* Mo((CH3)3CN)2Cl2* → Mo((CH3)3CN)Cl2* + (CH3)3CN* on Mo(110) with 6.8 Cl nm⁻² preadsorbed, A = 1.75 nm²: r2SCAN+rVV10//rev-vdW-DF2 (remark: the same calculation in rev-vdW-DF2 missed its lab check on clean surfaces' barriers; a ligand has nearly left the adsorbed molecule) activation energy from the adsorbed reactant 0.75 eV